Crystal, Space group, Functional, Unscreened plasma energy of the conduction electrons [eV], Minimum unscreened plasma energy over polarizations [eV], Lowest plasmon excitation energy [eV], Solar absorptance of an opaque sample [%], Visible transmittance T_vis at a film thickness of 10 nm [%], Width of the hyperbolic region [eV]
trigonal SrLa₂As₃, No. 164, r²SCAN+rVV10, 2.63, 2.14, 10.49, 66, 63, 0.00